Simulation summary

Calculations on Ni₉In₂Sb (P-3m1) with AM05 (remark: doubtful: it includes the strain energy of another functional's geometry) yield an energy of mixing ΔE_mix (reference states: Ni₃In and Ni₃Sb, both in space group Pm-3m) of -23.31 meV atom⁻¹. With PBEsol+SOC, we obtain for Ni₉InSb₂ (P-3m1) (remark: doubtful: it includes the strain energy of another functional's geometry) an energy of mixing ΔE_mix (reference states: Ni₃In and Ni₃Sb, both in space group Pm-3m) of -34.24 meV atom⁻¹.